First-principles data

Compound	Symmetry	Theory	Result
K2RhC2	P-3m1	r²SCAN+rVV10	density 2.85 g/cm³; energy relative to competing phases 237 meV/atom; cohesive energy of the solid 4.40 eV/atom; total density of states (TDOS) at E_F 0.26 per eV per atom
Nb3AsTeI5	Pm, No. 6	DFT (LDA)	density 5.95 g/cm³; total density of states (TDOS) at E_F 0.41 per eV per atom
CsLiSO3·2H2O	Cm	DFT (r2SCAN)	density 2.79 g/cm³; energy relative to competing phases 45 meV/atom; cohesive energy of the solid 3.87 eV/atom
AuBiSbAs5P8	Pnma, No. 62	DFT (LDA)	density 5.17 g/cm³